Calculated properties

Rb2GeS3 (C2/m, no. 12), p-type transport by r²SCAN+SOC → S (900 K, doping 1e+18 cm⁻³) 818 uV/K, S (900 K, doping 1e+19 cm⁻³) 619 uV/K, S (900 K, doping 1e+20 cm⁻³) 422 uV/K, S (900 K, doping 1e+21 cm⁻³) 229 uV/K
FeB-type lanthanum monosilicide by r²SCAN → a-axis thermal pressure coefficient at 300 K 2.0 MPa/K, ∂P_b/∂T at constant strain at 300 K 2.2 MPa/K, temperature derivative of thermal pressure in the c direction at 300 K 1.9 MPa/K